First-principles data

HI/Mo(110), clean surface (non-dissociative adsorption, θ = 0.89 nm⁻²) was studied in RPBE (remark: at best metastable, as a reacted form is lower in r2SCAN+rVV10), where its closest bonding distance of adsorbate I to surface Mo equals 2.86 Å.

cyclo-[CH(SiI₂)CHCHCHCH] on Si-terminated Mo₃Si(110) was studied in rev-vdW-DF2, where its shortest interfacial I–Mo bond, adsorbate I to surface Mo equals 3.09 Å, its shortest interfacial Si–Mo bond, adsorbate Si to surface Mo equals 2.47 Å, its shortest adsorbate-surface Si-Si bond length equals 2.93 Å, its shortest interfacial C–Mo bond, adsorbate C to surface Mo equals 2.22 Å, its shortest interfacial C–Si bond, adsorbate C to surface Si equals 1.95 Å and its longest I–Si bond in the adsorbed species equals 2.73 Å.